Computed values

Q: What does rev-vdW-DF2 give for a 2D slab of W2S3Se (space group Pm, No. 6) (2 layers)?
A: The theoretical direct band gap is 1.605 eV.

Q: What does GGA-PBEsol give for La2SO6 (space group C2/c, No. 15)?
A: The atomic volume is 13 Å3/atom.

Task: estimate the WC result for a (100)-oriented surface of indium gallium arsenide InGa4As5 (space group Imm2, No. 44) (4.1 Å film).
Answer: E_vac − E_CBM 3.6 eV

Q: What does GGA-PBE give for PdPt3 intermetallic (space group Pm-3m, No. 221)?
A: The shear modulus (VRH average) is 59.09 GPa, the Hill-averaged Young's modulus is 163.3 GPa, the ω_max(Γ) of the simulation cell is 196.3 cm^-1, the orientationally averaged unscreened plasma frequency is 7.441 eV, the directionally averaged resistivity–mean free path product is 4.206 10⁻¹⁶ Ω m² and the Poisson's ratio (Voigt–Reuss–Hill average) is 0.382.

Q: What does GGA-PBE give for a (11-20)-oriented surface of gray antimony (Sb) (6.6 Å film)?
A: The ionization potential (IP) is 4.7 eV.

Q: What does r²SCAN give for the (110) surface of WNi (space group P4/mmm) (9.3 Å film)?
A: The E_vac − E_F is 4.4 eV.

Task: estimate the GGA-PBE result for δ-WN(11-20) (space group P-6m2, No. 187) (11.5 Å film).
Answer: ⟨d_NN⟩ 2.151 Å, slab thickness between the outermost nuclei 9.907 Å and shortest interatomic distance d_min 2.101 Å

Task: estimate the GGA-PBEsol result for the (100) surface of In2O3 (space group Pbcn) (8.0 Å film).
Answer: ⟨d_NN⟩ 2.086 Å, slab thickness between the outermost nuclei 6.259 Å and shortest interatomic distance d_min 2.053 Å

Task: estimate the r²SCAN result for PbCdSSe(11-20) (space group R3m, No. 160) (4.2 Å film).
Answer: ionization potential (IP) 5.5 eV

Q: What does GGA-PBEsol give for a (101)-oriented surface of nickel thallium selenide Ni2TlSe2 (space group I4/mmm, No. 139) (3.7 Å film)?
A: The surface energy σ is 0.5 J/m^2.

Q: What does GGA-PBE give for beta-Li2SO4?
A: The shortest interatomic distance d_min is 1.489 Å.

Task: estimate the GGA-PBEsol result for a (010)-oriented surface of aluminum tantalum oxide AlTaO4 (space group Pbcn, No. 60) (16.9 Å film).
Answer: ⟨d_NN⟩ 1.857 Å, slab thickness between the outermost nuclei 15.73 Å and shortest interatomic distance d_min 1.773 Å

Task: estimate the optB88-vdW result for hexagonal MoP(11-20) (6.5 Å film).
Answer: E_vac − E_F 4.8 eV

Task: estimate the revPBE result for Pb2SnS2Te (space group C2).
Answer: theoretical band gap E_g 0.0 eV

Q: What does MACE-MPA-0 (machine-learned potential) give for As substituting for P in filled skutterudite LaOs4P12 (1 in 24)?
A: The ΔE_sub is 0.5 eV.

Q: What does PET-OMAD-S (machine-learned potential) give for a (11-20)-oriented surface of ReRu intermetallic (space group R-3m, No. 166) (6.8 Å film)?
A: The surface energy σ is 3.3 J/m^2.